- RhCp(CO)2 adsorbed on Rh(111) precovered with 1.9 (Cp) per nm², 1.57 nm² of surface per periodic cell: rev-vdW-DF2 nearest-neighbor distance from adsorbate Rh to surface Rh 2.68 Å, d_min(C–Rh), adsorbate C to surface Rh 1.92 Å, longest intra-adsorbate Rh-C bond length 2.35 Å, r_max(C–C), adsorbate-internal bonds 1.44 Å, length of the C–O bond in the adsorbed state 1.19 Å